DFT-PBEsol gives VTaTiC2 (R3m) a formation energy of -0.66 eV per atom.